Q: What does r²SCAN molecular dynamics give for one impact of a neutral 5 eV F atom on bare silicon (100) with p(2×2) dimer buckling (incident along the normal, on a line that passes 1.79 Å from Si at the top and 0.84 Å from Si 1.4 Å below the top, slab at 0 K, depths below the host's highest atom, negative above it) (remark: one trajectory, not a mean)?
A: The projectile depth in the 1.2 fs snapshot is -2.81 Å, the projectile depth in the 9.1 fs snapshot is -2.18 Å, the projectile depth in the 16.6 fs snapshot is -1.55 Å, the projectile depth in the 23.6 fs snapshot is -0.92 Å, the projectile depth in the 30.6 fs snapshot is -0.30 Å and the projectile depth in the 32.9 fs snapshot is -0.13 Å.

Q: What does ωB97X-D3(BJ) give for gaseous MoH2CpCl?
A: The electric dipole magnitude is 3.73 D.

Q: What does RPBE give for antifluorite Ir2P (remark: not checked against measurements; the lattice has imaginary phonons at 295 K in one or more functionals)?
A: The total Fermi surface area, summed over both spins is 32.5 Å⁻², the mean Fermi velocity vF is 10.9 ×10⁵ m/s and the density of states at the Fermi level is 0.277 states/(eV atom).

Task: estimate the r²SCAN result for B2 PdCu (space group Pm-3m) (remark: not checked against measurements).
Answer: contribution of open sheets to the total Fermi surface area 84 % and closed hole pocket share of the Fermi surface area 16 %